DFT results

Zn7HgSe7Te [P3m1] (under uniaxial strain of +2% in the [0001] direction) was studied in HSE06 hybrid DFT, where its calculated direct band gap equals 0.940 eV, its strain energy equals 2.804 meV atom⁻¹ and its σ_uniaxial (tensile > 0) equals 1.918 GPa.
In2Al5As4P3 [R3m] was studied in r2SCAN meta-GGA, where its calculated direct band gap equals 1.518 eV.
Au4InGaAl2S8 [Amm2] was studied in HSE06 hybrid DFT, where its calculated direct band gap equals 1.169 eV and its median energy of optical excitations equals 6.590 eV.
calcium bismuth oxide (Ca4Bi2O) [I4/mmm] (under uniaxial strain of +1% in the [100] direction) was studied in WC, where its calculated direct band gap equals 1.084 eV.
Within HSE06+D3(BJ), C6H2Cl2O4 [P21/c] is found to have a calculated direct band gap of 2.075 eV and a directional harmonic mean hole mass ⟨1/m_h*⟩⁻¹ of 3.101 m0.
cotunnite-type SnCl2 [Pnma] was studied in HSE06 hybrid DFT, where its calculated direct band gap equals 3.481 eV. In the lab, SnCl2 (Pnma) shows a band gap of 3.9 eV.
Within r²SCANh, LaCdPSe [R-3m] (lattice fixed to that of LaCdPS) is found to have a calculated direct band gap of 1.354 eV.
CaSO [Imm2] was studied in DSH, where its calculated direct band gap equals 4.344 eV.